Formula; System; Theory; Remark; Stable charge state q at E_F = E_V (In₀.₅Ga₀.₅As) [e]; q(E_F = E_CBM), In₀.₅Ga₀.₅As [e]
arsenic vacancy with H added, close to the interface between Al₂O₃ and As-terminated In₀.₅Ga₀.₅As(001); 1.1 Å into the In0.5Ga0.5As from interface 1, the upper As-terminated (001) face of In0.5Ga0.5As against Al2O3; TASK; "one site in one model; shallow levels aren't counted"; 2; 1